DFT results

| Compound | Space group | Method | Result |
|---|---|---|---|
| TiPt4Zn2Al | P4/mmm, tetragonal | PBEsol | volume 14.3 Å³ per atom |
| Li3W2N4 | P-6m2, hexagonal | r²SCAN | formation energy -0.77 eV per atom |
| LuAgMgTe3 | R3m, rhombohedral | r²SCAN | volume 29.7 Å³ per atom |
| Al2SbTe | P-3m1, trigonal | r²SCAN+rVV10 | net magnetic moment 0.00 μB per atom |